Computed values

At the DFT-PBEsol level, the neutral La vacancy (VLa) in La$_{2}$AgCu$_{4}$Ge$_{3}$ (space group No. 115) (30-atom cell) shows a density of states within about 0.4 eV of the Fermi level of 0.421 states/eV per atom.
According to DFT (LDA), Ca$_{2}$AuCuP$_{2}$ (space group No. 187) has a density of states within about 0.4 eV of the Fermi level of 0.267 states/eV per atom.
At the HISS level, HfZr$_{2}$ (space group No. 189) shows a density of states within about 0.4 eV of the Fermi level of 0.585 states/eV per atom.
According to DFT-HSE06, W replacing Pt (WPt) in NiAs-type PtSn (space group No. 194) (1 in 16) has a density of states within about 0.4 eV of the Fermi level of 0.343 states/eV per atom.
At the HISS level, In replacing Pd (InPd) in delta-Pd$_{2}$Al$_{3}$ (1 in 18) shows a density of states within about 0.4 eV of the Fermi level of 0.173 states/eV per atom.
According to DFT-HSE06, a neutral C vacancy in Zr4AuSnC2 (space group P-6m2) (32-atom cell) has a density of states within about 0.4 eV of the Fermi level of 0.453 states/eV per atom.
According to DFT-r2SCAN, a neutral Ta-on-Nb antisite defect (TaNb) (site 1 of 2) in TiTa$_{3}$Nb$_{2}$C$_{3}$ (space group No. 156) (36-atom cell) has a density of states within about 0.4 eV of the Fermi level of 0.449 states/eV per atom.
At the DFT (LDA) level, HfNb$_{3}$V$_{2}$N$_{6}$ (space group No. 156) shows a density of states within about 0.4 eV of the Fermi level of 0.350 states/eV per atom.